Computed values

Sc5Ge4 in #62, isolated Hf solute atom by r²SCAN (remark: it replaces Sc) => solution energy E_sol at solute saturation -0.03 eV, change in volume on solute incorporation 0.4 Å³ per solute atom
Co(C2H8N2)(C2O4) in #2 by r²SCAN+rVV10 => energy cost of exfoliation per unit area (ΔE_exf) 32.7 meV Å⁻², E_exf 67 meV per atom, single-layer ionisation potential 4.99 eV, electron affinity (EA) of a single layer 3.10 eV